Crystal  Space group  Case  Method  Remark  Result
PdSe2  P21/c  Br on Se's site  r2SCAN+rVV10 with HSE06 band edges  further charges may be stable  N_unpaired (q = 0) 1; N_unpaired (q = -1) 0.00
C18H12F4MnN2O6  P-1  (10-1)-oriented surface, terminated by H over CN (out of CNF), CH (out of CH2O2F), CH, C, C (out of CH) and 2 H, from the bulk band edges  hybrid DFT (HSE06)  -  ionization potential (IP) 6.03 eV